Simulation summary

With DFT (PBE), we obtain for Sc2OsB2 (P4/mbm) an E_form of -0.56 eV/atom.

Calculations on GaV (Pmma, no. 51) with r2SCAN meta-GGA yield an E_form of -0.24 eV/atom.

Calculations on HoO(OH) (P21/m) with r²SCAN+rVV10 yield an E_form of -2.95 eV/atom.

Calculations on SnFeF6 (P-1, no. 2) with r²SCAN+U yield an E_form of -2.68 eV/atom.

Calculations on SrP (P-62m, no. 189) with HSEsol yield an E_form of -1.18 eV/atom.

Calculations on CdGaSiN3 (Cc) with HSEsol yield an E_form of -0.69 eV/atom.

Calculations on PdNi2O4 (Fd-3m, no. 227) with r2SCAN meta-GGA yield an E_form of -0.80 eV/atom.

With r2SCAN meta-GGA, we obtain for GaAgSiTe4 (I-4, no. 82) an E_form of -0.24 eV/atom.